Calculated properties

At the PBEsol on rescaled r2SCAN geometries level, a free-standing 0.86 nm diameter [110] nanowire of Al3Ti (I4/mmm) (D022 structure, 20 atoms per repeat, as Al15Ti5) shows a largest atomic magnetic moment of 0.92 μB, a lowest atomic magnetic moment (negative if opposed to the largest) of -0.43 μB and a net sum of the atomic magnetic moments (per 20-atom cell) of 0.82 μB.
At the DFT (r2SCAN) level, cleavage through a sheet of Fe on Rh sites in the (111) plane of Rh (Fm-3m) (4.0 Fe per nm² or 1 per 4 primitive cells of the plane, neutral cell, cut between atomic planes 2.19 Å apart) (remark: r2SCAN probably overstates the clean faces' magnetism) shows a largest atomic magnetic moment (rigidly separated, far apart) of 3.45 μB.
At the DFT (r2SCAN) level, mode I cleavage on (100) in magnesium aluminate (Fd-3m, #227) (spinel structure, O/Mg-terminated cut between atomic layers 0.90 Å apart) shows a largest atomic magnetic moment (at a rigid opening of 3.6 Å) of 0.18 μB.
According to DFT (r2SCAN), an isolated [111] wire in vacuum, 1.32 nm in diameter, of cobalt monosilicide (P2_13, #198) (modeled as a periodic Co49Si49 cell of 98 atoms) (remark: magnetic here, unlike the bulk, perhaps spuriously) has a largest atomic magnetic moment of 1.46 μB, a lowest atomic magnetic moment (negative if opposed to the largest) of -0.24 μB and a net sum of the atomic magnetic moments (per 98-atom cell) of 26.27 μB.
At the DFT (r2SCAN) level, (0001) cleavage through a layer of substitutional Zn on Ru sites in ruthenium (P6_3/mmc, #194) (Zn areal density 3.95 nm⁻², i.e. 1 per 4 in-plane primitive cells, uncharged cell, interlayer spacing 2.13 Å at the cut) (remark: r2SCAN probably overstates the clean faces' magnetism) shows a largest atomic magnetic moment (at a rigid opening of 0.45 Å) of 0.51 μB, a largest atomic magnetic moment (at a rigid opening of 0.55 Å) of 0.53 μB, a largest atomic magnetic moment (at a rigid opening of 0.65 Å) of 0.53 μB, a largest atomic magnetic moment (at a rigid opening of 0.9 Å) of 0.53 μB, a largest atomic magnetic moment (at a rigid opening of 1.4 Å) of 0.54 μB and a largest atomic magnetic moment (at a rigid opening of 2.2 Å) of 0.57 μB.
According to DFT (r2SCAN), (10-10) cleavage through a layer of substitutional Cd on Al sites in aluminum nitride (P6_3mc, #186) (wurtzite-type, 1 Cd per 4 planar primitive cells (1.62 at./nm²), electrically neutral cell, fracture through the 1.79 Å gap between atomic planes, Al and N in the outermost layer of each face) has a largest atomic magnetic moment (rigidly separated, far apart) of 0.48 μB.
At the DFT (r2SCAN) level, Mn replacing Cu at the Σ5 [001](310) symmetrical tilt boundary of fcc Cu (GB area per Mn atom 0.20 nm², pulled perpendicular to the GB at 0 K with Poisson contraction suppressed, GBs spaced 12 Å apart in a 40-site bicrystal of minimum transverse size 3.6 Å) shows a largest atomic magnetic moment (at the highest normal stress) of 4.3 μB.
According to PBEsol on rescaled r2SCAN geometries, an isolated [110] wire in vacuum, 0.6 nm in diameter, of tantalum carbide (Fm-3m, #225) (modeled as a periodic Ta4C4 cell of 8 atoms) has a largest atomic magnetic moment of 0.27 μB, a lowest atomic magnetic moment (negative if opposed to the largest) of -0.27 μB and a net sum of the atomic magnetic moments (per 8-atom cell) of 0.00 μB.
At the PBEsol on rescaled r2SCAN geometries level, an isolated [100] wire in vacuum, 0.75 nm in diameter, of Ru2Al3 (I4/mmm, #139) (modeled as a periodic Al6Ru4 cell of 10 atoms) (remark: functionals differ widely on its moments) shows a largest atomic magnetic moment of 0.00 μB.
At the PBEsol on rescaled r2SCAN geometries level, an isolated 2.85 nm thick (001) slab of tantalum phosphide (I4_1md, #109) (asymmetric slab of 20 atomic layers, Ta-terminated top surface) (remark: functionals differ widely on its moments) shows a largest atomic magnetic moment of 0.00 μB.
According to DFT (PBEsol), a free-standing 1 nm thick (111) film of Ni (Fm-3m) (5 atomic layers) has a largest atomic magnetic moment of 0.65 μB, a lowest atomic magnetic moment (negative if opposed to the largest) of 0.63 μB and a net sum of the atomic magnetic moments (per 5-atom cell) of 3.23 μB.
At the DFT (r2SCAN) level, mode I cleavage on (110) in vanadium trialuminide (I4/mmm, #139) (D022 structure, asymmetric cut, Al and V+Al terminations, interplanar spacing 1.32 Å) (remark: r2SCAN probably overstates the clean faces' magnetism) shows a largest atomic magnetic moment (at a rigid opening of 0.6 Å) of 1.11 μB, a largest atomic magnetic moment (at a rigid opening of 0.8 Å) of 1.55 μB, a largest atomic magnetic moment (at a rigid opening of 1.05 Å) of 1.76 μB, a largest atomic magnetic moment (at a rigid opening of 1.4 Å) of 2.02 μB, a largest atomic magnetic moment (at a rigid opening of 1.9 Å) of 2.06 μB and a largest atomic magnetic moment (at a rigid opening of 2.6 Å) of 2.08 μB.